Calculated properties

We ran r2SCAN on DyTcFe (space group Imma) and found that its volume is 17.4 Å³ per atom.